Calculated properties

At the r2SCAN+rVV10 level, La₃Ni₇Cu₂ [C2/m] shows an E_form of -0.25 eV/atom.
At the DFT-HSE06 level, Cd₂Pb₂P₃Sb [C2] (remark: doubtful: it includes the strain energy of another functional's geometry) shows an E_form of 0.07 eV/atom.